Calculated properties

- (100)-oriented germanium (2x1 reconstruction, each dimer atom passivated by one hydrogen atom), ordered monolayer of the alkyne C20H38 (Ge-H* + R-C≡CH → Ge-CH=CHR*, R = octadecyl), molecules packed at 3.13 per nm², 1 to a cell: BEEF-vdW on rev-vdW-DF2 geometries (remark: this kind of calculation missed its lab check; such changes were mostly too negative) change in work function on coating (the step in the vacuum level, with no band bending) -0.79 eV
- gallium zinc oxide (amorphous, 1 Ga per 2 Zn), Zn atom (neighbours O at 1.90, 1.95 and 1.99 Å; nearest metal Zn at 2.67 Å; 1.75 Å from the defect) with the most spin in its sphere at an O vacancy (charge +1; the missing O was bonded to 4 Zn; nearest metals Zn at 1.7 Å, Zn at 1.7 Å, Zn at 2.2 Å, Zn at 3.2 Å and Zn at 3.3 Å): r2SCAN (remark: a learned potential made the glass; the structure isn't a minimum in HSE06; this form is never the stable one in HSE06) net s spin on the atom (in its PAW sphere) 0.064 electrons, net p spin on the atom (in its PAW sphere) 0.070 electrons, net d spin on the atom (in its PAW sphere) 0.006 electrons
- c-BN, Ta-on-B substitution (Ta_B), q = +2, without phonon-carrier scattering: r2SCAN + T-matrix and Boltzmann transport (remark: this method missed its lab check on dopants that give free carriers; the defect's scattering is probably a little low) lattice thermal conductivity at 300 K (1e17 defects/cm³) 805 W/(m K), lattice thermal conductivity at 300 K (1e18 defects/cm³) 770 W/(m K), lattice thermal conductivity at 300 K (1e19 defects/cm³) 596 W/(m K), lattice thermal conductivity at 300 K (1e20 defects/cm³) 240 W/(m K), lattice thermal conductivity at 300 K (1e21 defects/cm³) 50.7 W/(m K)
- Ti diffusion in bulk hcp Ru: r2SCAN (remark: this method missed its lab check) migration barrier of the pair of substitutional Ti and a vacancy on Ru sites 2.29 eV
- amorphous Si3N4 with 4.3 NH2 and 4.3 NH per nm², carrying the product of N-H* + RuCp2 → N-Ru(C5H5)* + CpH, reaction Ru(C5H5)* + H2 → RuH* + CpH, 1.16 nm² cell: rev-vdW-DF2//r2SCAN+rVV10 (remark: not checked against measurements; from a constrained structure, not a true saddle; its edge-sharing tetrahedra may be unusually reactive; one patch of a glass that a learned potential made; the reference surface relaxed to a lower form; the slab has a lower form; the surface rearranged as it relaxed) activation barrier (from the adsorbed state) 0.75 eV, transition-state energy (relative to the separated reactants) 0.67 eV
- Ni(NH2)⁺ formation from gas-phase NiCl(NH2) (e⁻ + NiCl(NH2) → Ni(NH2)⁺ + Cl + 2e⁻): B2GP-PLYP-D3(BJ)//ωB97X-D3(BJ) (remark: not checked against measurements) thermochemical threshold energy at 0 K 11.30 eV
- a-In2O3, O atom (bonded to 4 In; 2.66 Å from the defect) at an O vacancy holding two H (charge 0; as two H on metals; the missing O was bonded to 4 In; nearest metals In at 2.1 Å, In at 2.4 Å, In at 2.7 Å, In at 2.8 Å and In at 3.5 Å): r2SCAN (remark: such values missed their lab check; a learned potential made the glass; includes a lasting rearrangement of the glass) quadrupole coupling C_Q of ¹⁷O 2.08 MHz, field-gradient asymmetry η 0.43
- AsHF⁺ formation from gas-phase AsHF2 (e⁻ + AsHF2 → AsHF⁺ + F + 2e⁻): PBE0-D3(BJ)//ωB97X-D3(BJ) (remark: not checked against measurements) thermochemical threshold energy at 0 K 13.82 eV